DFT results

According to TASK, a Br-on-I substitution (site 2 of 2) in Gd7I12Ru [R-3] (8.33% Br) (remark: doubtful: the cells may be in different spin or electronic states, so their differences needn't come from the stated change) has a theoretical largest energy gap near the Fermi level of 0.503 eV and a theoretical ε(lowest unoccupied) − ε(highest occupied) of 0.298 eV.
At the r2SCAN+rVV10 level, a Fe-on-Co substitution in Al9Co2Sr [P6/mmm] (1 in 4) shows a substitution energy E_sub of 0.92 eV.
According to PBEsol, LaTe4Tl5 [C2/m] has an electron effective mass m* of 0.32 m₀.
At the LDA level, a (10-10)-oriented hP6-B2W surface (7.6 Å film) (remark: doubtful: it includes the strain energy of another functional's geometry) shows a surface energy σ of 3.54 J/m2.
According to HSE06, the (010) surface of Bi3InSe6 [P21/m] (4.1 Å film) has an electron affinity (EA) of 4.16 eV.
According to r2SCAN, a (1 0 0)-oriented Mg3SSe2 surface [Immm] (9.5 Å film) has an ionisation energy of 5.07 eV.
At the r2SCAN level, a (1 0 0)-oriented Co4Ni2Ru surface [I4mm] (3.8 Å film) (remark: doubtful) shows a surface energy σ of 2.50 J/m2.
According to PBEsol, the (010) surface of Cs2K2OsO4 [C2/m] (12.8 Å film) has a highest spin moment of any atom of 0.903 Bohr magnetons.
According to r2SCAN, a neutral Pd antisite on the Ru site in PdPt4Ru [P4/mmm] (54-atom cell) has an average outward movement of the atoms coordinating the defect site of 0.035 angstrom and a largest atomic shift in the host crystal of 0.080 angstrom.
At the r2SCAN+SOC level, W substituting for Ta in K3ScTa2O9 [P-3m1] (1 in 6) shows a substitution energy E_sub of 0.25 eV.
According to HISS, the (110) surface of KNaPdSe2 [Cmc21] (3.6 Å film) (remark: doubtful: it includes the strain energy of another functional's geometry) has a surface energy σ of 0.59 J/m2.
At the r2SCAN level, FePtSb2Zr2 [I-42d] shows a hole effective mass (harmonic mean over directions) of 1.156 m₀.
At the r2SCAN level, Al4GaIn5P6Sb4 [Cm] shows a ρ_calc of 4.462 g cm⁻³, a mean nearest-neighbor separation of 2.525 angstrom, a cell length a of 34.69 angstrom, a unit cell dimension b of 4.222 angstrom, a length of lattice vector c of 7.261 angstrom and a lattice angle β of the conventional cell of 94.12 deg.
According to r2SCAN, the (0001) surface of Ta2W5 [R-3m] (12.9 Å film) has a theoretical electronic band gap of 0.00 eV.
According to PBEsol, As substituting for Se (site 1 of 2) in AuBiOSe [P21] (1 in 8) has a substitution energy E_sub of 1.09 eV.
At the LDA level, the neutral H vacancy in FeH6Mg2 [Fm-3m] (36-atom cell) shows a theoretical ε(lowest unoccupied) − ε(highest occupied) of 0.000 eV.